First-principles data

## orthorhombic ordered Mg0.5Cd0.5Te (Pmc21), Se dopant on a Te site (SeTe) (site 1 of 2), 12.5% Se
HSE06 results
cell parameter a: 4.570 Å
cell parameter along the b axis: 7.895 Å
c-axis length: 7.456 Å
average bond length at the dopant site (4 nearest neighbors): 2.668 Å
lattice volume change on a per-atom basis: -2.715 %

## trigonal GaInPt4Y2 (P-3m1)
r2SCAN+SOC results
E_f: -1.06 eV per atom